Computed values

InGaZnO4 quenched into the amorphous state at 3 K ps⁻¹, O atom (bonded to 1 In, 1 Ga and 2 Zn; 2.81 Å from the defect) at interstitial H (charge +1; as a hydroxyl; nearest metals Zn at 2.5 Å, Zn at 2.6 Å, In at 2.7 Å, Zn at 2.9 Å and Zn at 3.0 Å) by DFT-r2SCAN (remark: such values missed their lab check; a learned potential made the glass) => C_Q(¹⁷O) -2.07 MHz, asymmetry ηQ of the quadrupole coupling tensor 0.58